First-principles data

Within GGA-PBEsol, the band of the twist of CH2 bonded to C and three Ru (one mode per cell) at the reacting site before the step ZnEt* → Zn* + Et* (earlier: ZnEt2 dissociates at its bond to Et) on pristine Ru(0001) (1.0 nm² cell) (remark: such values missed their lab check in r2SCAN+rVV10) is found to have a harmonic wavenumber of 1380 cm-1.
Ba/W-codoped Hf0.5Zr0.5O2 in the antipolar Pbca phase, 6.25 cation% Ba and 6.25 cation% W (stress-free, one quasi-random Hf14Zr14Ba2W2O64 cell) was studied in r²SCAN (remark: not checked against measurements), where its energy relative to the polar Pca21 phase equals -2.5 meV per formula unit.
An ordered monolayer of the alkyne C20H38 (R-C≡CH → RCC* + ½ H2, R = octadecyl) on clean platinum (111) surface (4.28 molecules per nm², 2 per cell) was studied in BEEF-vdW on rev-vdW-DF2 geometries (remark: not checked against measurements; includes a rearrangement of the surface), where its reaction energy per molecule (from the uncoated surface and the gas, negative if favourable) equals -1.84 eV.
Within HSE06 ΔSCF on r²SCAN+rVV10 geometries, a surface O atom (bonded to Si, and to Sn of the adsorbate; 0.1 Å above the adsorbate-free surface's top heavy atom; one of 2 alike) beside the adsorbed product of the step O-H* + O-SnCl3* → (O)2SnCl2* + HCl (earlier: SnCl4 binds at O-H and loses Cl as HCl) on SiO2 (amorphous, 4.1 surface OH per nm²) (coverage 0.69 per nm²) (remark: its lab check passed, but had no case like this; one small patch, and a learned potential made the glass; the surface is metastable, as it has a lower form; the product may have lower forms) is found to have a core-level O 1s binding energy (from the vacuum level of the adsorbate-free surface, calibrated to one measured line) of 537.61 eV and a core-level O 1s binding-energy shift (relative to the substrate's own line) of -0.56 eV.
the surface step MoO2Cl2* + SiI3* → MoO2Cl* + SiClI3* at Si-terminated MoSi2(10-11) in its hexagonal phase was studied in rev-vdW-DF2 (remark: this method puts whole depositions too far uphill; the surface itself rearranges; an adsorbate has partly split), where its reaction energy (each species adsorbed separately) equals 0.97 eV.
Within HSE06 ΔSCF on r²SCAN+rVV10 geometries, a Si atom (bonded to 3 O and C, and to O of the surface) of intact adsorbed Si(nPr)(OMe)3 on (-111)-oriented monoclinic ZrO2 after surface hydroxylation (4.5 × 10¹⁴ OH/cm² in bridging sites) (coverage 0.75 per nm²) (remark: not checked against measurements; a bond of the surface opens) is found to have a core-level Si 2p3/2 binding-energy shift (relative to Si bonded to 3 O and C in gaseous Si(nPr)(OMe)3) of 0.18 eV.
Within r²SCAN+rVV10, rutile TiO2 with 2 Ti replaced by Al and 1 by Mo in a supercell of 8 formula units (lowest arrangement found, stress-free, space group Imm2, the ideal rutile cell's axes a ≤ b) (remark: not checked against measurements; another form of the cell is lower in this method; functionals give different space groups; undoped rutile TiO2 comes out much too soft; includes local shifts around the defects) is found to have a mean polar displacement of Ti along a of 0.026 Å and a mean polar displacement of Ti along b of 0.026 Å.
Within HSE06 on r²SCAN geometries, cubic In2O3 (space group Ia-3) in which I replaces 2.08% of the O atoms (9.5×10²⁰ cm⁻³) (periodic array of neutral dopants, at the undoped r2SCAN lattice, no spin-orbit coupling) (remark: not checked against measurements) is found to have a theoretical mean energy of the second-lowest I p level in the gap (above the valence band edge) of 0.68 eV, a theoretical bottom of the second-lowest I p level in the gap (above the valence band edge) of 0.67 eV, a theoretical top of the second-lowest I p level in the gap (above the valence band edge) of 0.70 eV, a filling of the second-lowest I p level in the gap of 100 % and a share on I of the second-lowest I p level in the gap of 27 %.
Within HSE06 on r²SCAN geometries, a Zn atom (bonded to 5 O; 3.30 Å from the defect) at interstitial H (charge -1; as H on metal; nearest metals Zn at 1.7 Å, Zn at 1.7 Å, Zn at 1.7 Å, Zn at 3.3 Å and Zn at 3.4 Å) in amorphous In-Zn oxide (In:Zn = 1:5) (remark: such values missed their lab check; a learned potential made the glass; usually not the lowest form at this charge; the sign means little, as η is near 1) is found to have a quadrupole coupling C_Q of ⁶⁷Zn of -8.4 MHz.
An ordered monolayer of the carboxylic acid C9H18O2 (R-COOH → RCOO* + ½ H2, R = octyl) on bare RuAl(110) surface (3.19 molecules per nm², 2 per cell) was studied in BEEF-vdW on rev-vdW-DF2 geometries (remark: this kind of calculation missed its lab check; r2SCAN+rVV10's magnetism here may be an artefact; such changes were mostly too negative), where its change in work function on coating equals -1.18 eV.
A pair made of Si at the Hf position and Sn at the Hf position in monoclinic HfO2 (charge -1, spin 1/2, about C1 symmetry, nucleus: Sn with 6 O at 2.05 to 2.44 Å, part of the defect and with the most spin) was studied in r²SCAN on HSE06 geometries (remark: this charge is never the stable one; the isotropic part lacks core polarization), where its isotropic ¹¹⁹Sn hyperfine coupling a equals -23015 MHz and its axial ¹¹⁹Sn hyperfine coupling b (A∥ = a + 2b) equals -119 MHz.
Within TASK, substitutional La on the Si site near the Si3N4 surface covered with SiO2 (1.8 Å into the amorphous SiO2 from interface 2, at a site bonded to 1 N + 3 O) (remark: one site in one model; one charge is only metastable; the same calculation in HSE06 missed its lab check) is found to have a transition level above valence band of amorphous Si3N4 (0/-1) of -0.18 eV.
Within RPBE//rev-vdW-DF2, the surface reaction HCOOH* → COOH* + H* over Rh(111) in the presence of 1.9 adsorbed acac groups per nm² (1.57 nm² cell, acac: acetylacetonate) (remark: the clean surface's value is doubtful; the clean surface's cell may differ in width) is found to have an energy of the transition state less that on the clean surface, both relative to the gas of 0.24 eV.
Within DD-PBE0 on HSE06 geometries, a pair made of Cd at the Ga position and In at the Ga position in wurtzite GaN in P63mc (charge 0, spin 1/2, about Cs symmetry, nucleus: Ga with 4 N at 1.93 to 1.95 Å, 1.94 Å from the atom with the most spin) is found to have a quadrupole coupling eQVzz/h of ⁶⁹Ga of 11.5 MHz and a net spin on the atom (in its Voronoi cell) of -0.007 electrons.
the NH3-aided aqueous reaction of water with the SiGe model cluster Ge(SiH3)3-SiH3 that breaks the Ge–Si bond (3 further explicit waters, etchant at 1 mol/L, direct path with no adduct) was studied in ωB97M-V/SMD//B3LYP-D4 (remark: this method missed its lab check), where its electronic energy of the reactant complex relative to the separated reactants equals -25.7 kJ/mol, its electronic energy of the first transition state relative to the separated reactants (Ge-O forms and Ge-Si breaks) equals 125.8 kJ/mol, its electronic energy of the intermediate relative to the separated reactants (with the bond broken and a new group on the center) equals 102.1 kJ/mol, its electronic energy of the second transition state relative to the separated reactants (H transfer) equals 121.7 kJ/mol and its electronic energy of the product complex relative to the separated reactants equals 0.7 kJ/mol.
An O atom (bonded to 2 In and 1 Zn; to 3 In and 1 Zn without the defect; 3.04 Å from the defect) at an O vacancy holding one H (charge -1; as H on metal; the missing O was bonded to 3 In; nearest metals In at 2.1 Å, In at 2.2 Å, In at 2.3 Å, Zn at 3.1 Å and Zn at 3.2 Å) in amorphous In-Zn-O with In:Zn = 1:1 was studied in LAK on r²SCAN geometries (remark: such values missed their lab check; a learned potential made the glass; it may ionize in a larger cell; metals trap two of the electrons, and in HSE06 such forms are almost never as stable as charge +1), where its quadrupole coupling C_Q of ¹⁷O equals 1.57 MHz.